Crystal  Symmetry  System  Method  Remark  Result
WSSe/MoSe2 heterobilayer with AbA CbC stacking (top layer Se-W-S from the bottom up)  -  sites lettered from the bottom, anions in capitals, strained to a common lattice  optB86b-vdW  not checked against measurements  Δφ (electrostatic potential in vacuum, above minus below) -675.9 mV; ω_shear (rigid layers) 10.6 1/cm; interlayer breathing mode frequency in the rigid-layer approximation 25.6 1/cm
monoclinic zirconia  P2_1/c, no. 14  vacancy–H defect pair (V(O)–H(i)), charge +1, at a 3-fold site of O, C1 symmetry, local vibrational mode: the 2nd highest of 2  DFT (r2SCAN)  the H fills the vacancy  ω_harm 1085 1/cm
the aqueous cleavage of the Si-O bond of Si(NH2)3-OSiH3 (a cluster model of silicon oxynitride) by HF with H3O⁺  -  3 further explicit waters, etchant at 1 mol/L, its parts already together, associative path  ωB97M-V/C-PCM//B3LYP-D4  this method missed its lab check; in ωB97M-V/SMD it lies below a neighboring minimum, so is no barrier from that side  TS2 free energy vs. free reactants (2 H transfers, 25 °C) -72.3 kJ/mol; relative Gibbs energy of TS4 (hydrogen transfer, 25 °C, separated reactants taken as zero) -94.1 kJ/mol
surface step CoCl2* + H* → CoCl* + HCl* on the Al/Co-terminated (110) face of CoAl  -  -  harmonic transition-state theory on rev-vdW-DF2  this method missed its lab check on barriers; the program warned about an electronic state  log10 of the forward rate constant in site⁻¹ s⁻¹ at 200 °C and unit coverages -8.9; log10 of the forward rate constant in site⁻¹ s⁻¹ at 300 °C and unit coverages -4.8; log10 of the forward rate constant in site⁻¹ s⁻¹ at 400 °C and unit coverages -2.0; base-10 logarithm of the per-site reverse rate constant in s⁻¹ at 300 °C and unit coverages 6.4
gas-phase dissociative ionization e⁻ + Ta(CH2Ph)Cl4 → TaCl4⁺ + CH2Ph + 2 e⁻  -  -  r2SCAN-D4//ωB97X-D3(BJ)  not checked against measurements  thermodynamic energy threshold E_thr at 0 K 8.91 eV
short-circuited Pt/BaTiO3/Pt heterostructure (tetragonal P4mm film, all layers (001)-oriented)  -  17 cation planes thick, ending in BaO, at -2% biaxial strain, fcc Pt strained to fit the film, abrupt single-domain model  PBEsol on r2SCAN+rVV10 geometries  the same calculation in HSE06 missed its lab check; a band edge may be pinned at the Fermi level  Φ_n (P pointing away from the interface) 0.29 eV; E_C − E_F at the interface that the polarisation points towards 0.72 eV; p-type Schottky barrier with polarisation pointing away from the interface 1.58 eV; E_F − E_V at the interface that the polarisation points towards 1.15 eV
amorphous Si3N4 with 4.3 NH2 and 4.3 NH per nm²  -  reaction N-H* + MoCl5 → N-MoCl4* + HCl at a full inhibitor layer of benzoic acid (bound by PhCOOH + NH2* → C7H5O2* + NH3; 4.3 per nm²), 1.16 nm² cell, gas at 10 Pa  transition-state theory on optB88-vdW//r2SCAN+rVV10  not checked against measurements; a higher saddle may lie on the way; an unconfirmed saddle; its edge-sharing tetrahedra may be unusually reactive; one patch of a glass that a learned potential made; the by-product is still bonded; the slab has a lower form; with estimated vibrations  log10(k_rev/s⁻¹) at 400 °C 10.0
individual W adatom on Ru(0001) at +3% (tensile) in-plane biaxial strain  -  -  transition-state theory on PBEsol with r2SCAN+rVV10's prefactor  not checked against measurements  Γ_hop per path in the easiest direction at 25 °C 320 s⁻¹; Γ_hop per path in the easiest direction at 100 °C 30000 s⁻¹; Γ_hop per path in the easiest direction at 250 °C 5.5e+06 s⁻¹; Γ_hop per path in the easiest direction at 400 °C 9.8e+07 s⁻¹
gas-phase dissociation Sn(OEt) → Sn + OEt  -  -  r2SCAN-D4//ωB97X-D3(BJ)  not checked against measurements; an atom's spin-orbit lowering may be too small; a structure keeps a stray imaginary mode  BDE at 0 K 3.04 eV
SiF2 adsorbed on the clean m-HfO2(-111) surface  -  coverage 0.76 per nm², intact  r2SCAN+rVV10  a bond of the surface opens  sum of the net atomic Bader charges over the adsorbate 1.60 e; adsorption-induced change in vacuum level, ΔE_vac -0.02 eV
zinc-blende AlAs  F-43m  F migration by the interstitial mechanism, path: the lowest for long-range travel, charge -1  hybrid DFT (HSE06)  not checked against measurements  diffusion energy barrier 1.35 eV; migration volume (positive if pressure raises the barrier) 1.6 Å^3; strain derivative of the migration barrier for biaxial strain in the (001) plane (tensile positive), minimum over orientations -91 meV/%; highest slope of migration energy vs. tensile biaxial strain in the (001) plane among hop orientations 33 meV/%; minimum strain derivative of the migration barrier over orientations, uniaxial stress along [110] (tensile strain positive) -111 meV/%; highest change in migration barrier per unit tensile strain over all orientations, uniaxial stress along [110] 22 meV/%
isolated slab of 6 cation layers cut parallel to the (001) plane of β-Ga2O3 (space group C2/m)  -  indexed on a 12.2 × 3.0 × 5.8 Å cell, 2×1 cell, with 2 H2O taken up on each face per 37 Å² cell  r2SCAN+rVV10  not checked against measurements; sensitive to the arrangement of H  magnitude of the vacuum-level step across the film 0.00 eV; ionisation potential shift relative to the clean slab (measured from the bulk valence band maximum, averaged over the two faces) -2.66 eV
amorphous In-Ga-O with In:Ga = 1:5  -  Ga atom (bonded to 6 O; 2.95 Å from the defect) at an O vacancy holding two H (charge +2; as one H on metal and a hydroxyl; the missing O was bonded to 3 Ga; nearest metals Ga at 2.0 Å, Ga at 2.2 Å, Ga at 2.6 Å, Ga at 3.2 Å and Ga at 3.4 Å)  DFT (r2SCAN)  not checked against measurements; a learned potential made the glass; without the cell's charged background, about 0.2 eV higher per unit of positive charge; with the core hole its sign may differ  initial-state Ga 1s core-level shift (CLS) from the mean Ga binding energy in the defect-free film -0.17 eV; defect-induced initial-state shift in the Ga 1s binding energy of the same atom 0.04 eV
dissociation of SiOI into SiO and I in the gas phase  -  -  PBE0-D3(BJ)//ωB97X-D3(BJ)  not checked against measurements  BDE at 0 K 0.82 eV
gas-phase reaction Zr(MeCp)Me3 → Zr(MeCp)Me2 + Me  -  -  a collision-limit estimate on r2SCAN-D4//PBE0-D3(BJ)  not checked against measurements  log10 of an upper bound on the high-pressure rate constant in s⁻¹ at 200 °C -12.6; log10 of an upper bound on the high-pressure rate constant in s⁻¹ at 300 °C -7.2; log10 of an upper bound on the high-pressure rate constant in s⁻¹ at 400 °C -3.4
aqueous [WO2F2(H2O)2] complex  -  distorted octahedral, singlet  ωB97M-V/SMD//B3LYP-D4 with no outer waters  -  intrinsic atomic orbital (IAO) charge of the W atom 2.15 e; mean q_IAO per F ligand -0.55 e; average net charge per oxo ligand from IAO population analysis -0.68 e; average IAO charge per water ligand 0.16 e; partial charge on the most positive H atom from intrinsic atomic orbital analysis 0.445 e